Within harmonic transition-state theory on rev-vdW-DF2, the decomposition of adsorbed MoOI2 to adsorbed MoOI and adsorbed I on the silicon-terminated (10-11) face of hexagonal MoSi2 (remark: this method missed its lab check on barriers; the surface itself rearranges; the barrier may be too low, as DFT didn't follow the whole path) is found to have a common logarithm of the rate constant of the back reaction in s⁻¹ per site, at 300 °C and unit coverages of 5.5. Within harmonic transition-state theory on RPBE//rev-vdW-DF2, H loss from cyclo[CH2CH2CH2CH2CH2CH2]* to the surface, giving cyclo[CH2CH2CH2CH2CH2CH]* + H*, on Cu(111) is found to have a common logarithm of the rate constant of the back reaction in s⁻¹ per site, at 300 °C and unit coverages of 9.5 and a base-10 logarithm of the reactive sticking coefficient at 300 °C of -20.4. Within harmonic transition-state theory on RPBE//rev-vdW-DF2, the Mo(110) surface reaction step Al(CH3)3F(s) + MoO2F(s) → Al(CH3)2F(s) + MoO2(CH3)F(s), with (s) denoting an adsorbed surface species (remark: a pose with a barely broken bond is lower; close to its periodic image, so may depend on the cell's size; only an estimate, as no saddle converged) is found to have a common logarithm of the rate constant of the back reaction in s⁻¹ per site, at 300 °C and unit coverages of 5.9. the surface reaction CH2OH_ads → CH2_ads + OH_ads on tetragonal WSi2(112), Si termination was studied in harmonic transition-state theory on r2SCAN+rVV10//rev-vdW-DF2 (remark: the same calculation in rev-vdW-DF2 missed its lab check on barriers; the surface itself rearranges), where its common logarithm of the rate constant of the back reaction in s⁻¹ per site, at 300 °C and unit coverages equals -9.7. Within harmonic transition-state theory on optB88-vdW//rev-vdW-DF2, the elementary step HCOOH* + F* → HCOO* + HF* on W(110) (remark: the same calculation in rev-vdW-DF2 missed its lab check on barriers; a lower minimum than the products' lies just after the saddle) is found to have a common logarithm of the rate constant of the back reaction in s⁻¹ per site, at 300 °C and unit coverages of 13.1. Within harmonic transition-state theory on RPBE//rev-vdW-DF2, the surface reaction TiCl4* + AlI2* → AlClI2* + TiCl3* on the Al-terminated γ-TiAl(110) surface (remark: may include the slab's own magnetism; further bonds break past the saddle) is found to have a common logarithm of the rate constant of the back reaction in s⁻¹ per site, at 300 °C and unit coverages of 10.1. Within harmonic transition-state theory on RPBE//rev-vdW-DF2, the elementary step CH3CH2CH3* + * → CH3CH2CH2* + H* on Rh(111) is found to have a common logarithm of the rate constant of the back reaction in s⁻¹ per site, at 300 °C and unit coverages of 10.1 and a base-10 logarithm of the reactive sticking coefficient at 300 °C of -12.1. Ti(CH3)Cl3* dissociation into Ti(CH3)Cl2* and Cl* on the Si-terminated C49-TiSi2(021) surface (a < c < b) was studied in harmonic transition-state theory on rev-vdW-DF2 (remark: this method missed its lab check on barriers; the surface itself rearranges; DFT didn't follow the whole path), where its common logarithm of the rate constant of the back reaction in s⁻¹ per site, at 300 °C and unit coverages equals 1.1. the reaction Al(CH3CH(CH2)CH3)2(EtCp)* → Al(CH3CH(CH2)CH3)2* + (EtCp)* on Al/Co-terminated CoAl(110) was studied in harmonic transition-state theory on r2SCAN+rVV10//rev-vdW-DF2 (remark: the same calculation in rev-vdW-DF2 missed its lab check on barriers; the slab's lower magnetic state isn't used), where its common logarithm of the rate constant of the back reaction in s⁻¹ per site, at 300 °C and unit coverages equals 5.1 and its base-10 logarithm of the reactive sticking coefficient at 300 °C equals 0.0. the reaction Al(CH3CH(CH2)CH3)2(CH3O)* → Al(CH3CH(CH2)CH3)2* + CH3O* on Al-terminated Al3Ta(110) was studied in harmonic transition-state theory on optB88-vdW//rev-vdW-DF2 (remark: the same calculation in rev-vdW-DF2 missed its lab check on barriers), where its common logarithm of the rate constant of the back reaction in s⁻¹ per site, at 300 °C and unit coverages equals 9.8 and its base-10 logarithm of the reactive sticking coefficient at 300 °C equals 0.0. Within harmonic transition-state theory on optB88-vdW//rev-vdW-DF2, the dissociation of adsorbed Al(CH3)3Cl into adsorbed Al(CH3)2Cl and CH3 on the Al-terminated Al3Ti(110) surface (remark: the same calculation in rev-vdW-DF2 missed its lab check on barriers; an adsorbate has partly split) is found to have a common logarithm of the rate constant of the back reaction in s⁻¹ per site, at 300 °C and unit coverages of 6.2. Within harmonic transition-state theory on RPBE//rev-vdW-DF2, the elementary step AlFI3* → AlFI2* + I* at the Al/Rh-terminated (110) surface of RhAl (remark: a bond is so stretched that an adsorbate may be little more than its pieces; the barrier may be too low, as DFT didn't follow the whole path) is found to have a common logarithm of the rate constant of the back reaction in s⁻¹ per site, at 300 °C and unit coverages of 6.9. the reaction Si2H6* + I* → SiH3SiH2* + HI* on Si-terminated ZrSi2(021) (axes c < a < b) was studied in harmonic transition-state theory on RPBE//rev-vdW-DF2 (remark: the path may rise further; only an estimate, as no saddle converged), where its common logarithm of the rate constant of the back reaction in s⁻¹ per site, at 300 °C and unit coverages equals 9.2. Within harmonic transition-state theory on r2SCAN+rVV10//rev-vdW-DF2, the conversion of the SiCl3OC(CH3)(CHC(CH3)(O)) adsorbate to acetylacetonate and SiCl3 adspecies at the Si-terminated (111) face of CoSi2 (acac: acetylacetonate) (remark: the same calculation in rev-vdW-DF2 missed its lab check on barriers; DFT didn't follow the whole path) is found to have a common logarithm of the rate constant of the back reaction in s⁻¹ per site, at 300 °C and unit coverages of -6.8 and a base-10 logarithm of the reactive sticking coefficient at 300 °C of -7.7. Within harmonic transition-state theory on optB88-vdW//rev-vdW-DF2, the reaction HCl* + O* → OH* + Cl* on Ni/Si-terminated NiSi(111) precovered with 10.4 O per nm² (1.16 nm² cell) (remark: the same calculation in rev-vdW-DF2 missed its lab check on clean surfaces' barriers; the surface itself rearranges; the layer rearranges into a lower form than its reference; an adsorbed state may be short-lived; the layer has a lower arrangement that the search missed; the layer rearranges into a higher form than its reference, and a lower one may exist; the search may have missed a lower arrangement of the layer; may include a further rebuilding of the surface) is found to have a common logarithm of the rate constant of the back reaction in s⁻¹ per site, at 300 °C and unit coverages of 7.2. Within harmonic transition-state theory on RPBE//rev-vdW-DF2, the reaction Pt(CH3)2(cod)* → Pt(CH3)2* + cod* on Si-terminated PtSi(011) (axes b < a < c) (cod: 1,5-cyclooctadiene) (remark: a pose with a barely broken bond is lower; it probably has a faster way to split; DFT didn't follow the whole path; the saddle is mainly another motion than the bond's breaking) is found to have a common logarithm of the rate constant of the back reaction in s⁻¹ per site, at 300 °C and unit coverages of -8.7. Ti(NH3)F* → TiF* + NH3* on N/Ti-terminated TiN(100) was studied in harmonic transition-state theory on rev-vdW-DF2 (remark: this method missed its lab check on barriers; a lower minimum than the products' lies just after the saddle), where its common logarithm of the rate constant of the back reaction in s⁻¹ per site, at 300 °C and unit coverages equals 10.6. Within harmonic transition-state theory on rev-vdW-DF2, CF3CCHC(CF3)O(ads) → CF3CCHC(CF2)O(ads) + F(ads) on Al-terminated θ-phase CuAl2(001) (remark: this method missed its lab check on barriers) is found to have a common logarithm of the rate constant of the back reaction in s⁻¹ per site, at 300 °C and unit coverages of -7.9. Within harmonic transition-state theory on r2SCAN+rVV10//rev-vdW-DF2, hydrogen abstraction from CH3OH* by acac*, yielding CH3O* and Hacac*, on Ru(10-15) (Hacac: acetylacetone (enol), acac: acetylacetonate) (remark: the same calculation in rev-vdW-DF2 missed its lab check on barriers) is found to have a common logarithm of the rate constant of the back reaction in s⁻¹ per site, at 300 °C and unit coverages of 8.2. Within harmonic transition-state theory on RPBE//rev-vdW-DF2, the reaction Mo((CH3)3CNH)(NH2)* + H* → Mo(NH2)* + (CH3)3CNH2* on Mo/N-terminated β-Mo2N(001) (remark: only an estimate, as no saddle converged) is found to have a common logarithm of the rate constant of the back reaction in s⁻¹ per site, at 300 °C and unit coverages of 7.0. Within harmonic transition-state theory on RPBE//rev-vdW-DF2, the reaction Ta(CO)* → Ta* + CO* on Si-terminated TaSi2(10-12) is found to have a common logarithm of the rate constant of the back reaction in s⁻¹ per site, at 300 °C and unit coverages of 9.4. the dissociation of adsorbed CHOH into adsorbed CH and OH on the Si-terminated NbSi2(10-12) surface was studied in harmonic transition-state theory on RPBE//rev-vdW-DF2, where its common logarithm of the rate constant of the back reaction in s⁻¹ per site, at 300 °C and unit coverages equals -7.7. the elementary step SiH3SiH2SiH2* → SiH2SiH2* + SiH3* on Ni-terminated δ-phase Ni2Si(100) (b < a < c setting) was studied in harmonic transition-state theory on r2SCAN+rVV10//rev-vdW-DF2 (remark: the same calculation in rev-vdW-DF2 missed its lab check on barriers; an earlier saddle may be higher), where its common logarithm of the rate constant of the back reaction in s⁻¹ per site, at 300 °C and unit coverages equals 5.1. Within harmonic transition-state theory on rev-vdW-DF2, the conversion of adsorbed AlH(CH3)2I and adsorbed ScI2 into adsorbed Al(CH3)2I and adsorbed ScHI2 on Al/Sc-terminated Al3Sc(111) (remark: this method missed its lab check on barriers; the barrier may be too low, as DFT didn't follow the whole path) is found to have a common logarithm of the rate constant of the back reaction in s⁻¹ per site, at 300 °C and unit coverages of 11.3. the elementary step CoH(PF3)2* → Co(PF3)2* + H* at the Co/Si-terminated (100) surface of CoSi was studied in harmonic transition-state theory on r2SCAN+rVV10//rev-vdW-DF2 (remark: the same calculation in rev-vdW-DF2 missed its lab check on barriers; a bond is so stretched that an adsorbate may be little more than its pieces; the energy of spin polarization is rev-vdW-DF2's; the slab's lower magnetic state isn't used), where its common logarithm of the rate constant of the back reaction in s⁻¹ per site, at 300 °C and unit coverages equals 10.1. the conversion of hexafluoroacetylacetonate and HCOOH to hexafluoroacetylacetone (enol) and HCOO on iridium (111) (all species adsorbed) (Hhfac: hexafluoroacetylacetone (enol), hfac: hexafluoroacetylacetonate) was studied in harmonic transition-state theory on rev-vdW-DF2 (remark: this method missed its lab check on barriers), where its common logarithm of the rate constant of the back reaction in s⁻¹ per site, at 300 °C and unit coverages equals 8.8. Within harmonic transition-state theory on rev-vdW-DF2, the splitting of adsorbed SiBr2I2 into adsorbed SiBrI2 and one bromine adatom on the silicon-terminated (210) face of TiSi (axis lengths b < c < a) (remark: this method missed its lab check on barriers; an earlier saddle may be higher; it probably has a faster way to split; the saddle is mainly another motion than the bond's breaking) is found to have a common logarithm of the rate constant of the back reaction in s⁻¹ per site, at 300 °C and unit coverages of 3.1 and a base-10 logarithm of the reactive sticking coefficient at 300 °C of 0.0. SiI3N(C(CH3)(NCH3))(CH3)* → Me-amd* + SiI3* on the Si-terminated NiSi2(111) surface (Me-amd: N,N'-dimethylacetamidinate) was studied in harmonic transition-state theory on optB88-vdW//rev-vdW-DF2 (remark: the same calculation in rev-vdW-DF2 missed its lab check on barriers; only an estimate, as no saddle converged), where its common logarithm of the rate constant of the back reaction in s⁻¹ per site, at 300 °C and unit coverages equals -0.5 and its base-10 logarithm of the reactive sticking coefficient at 300 °C equals -0.4.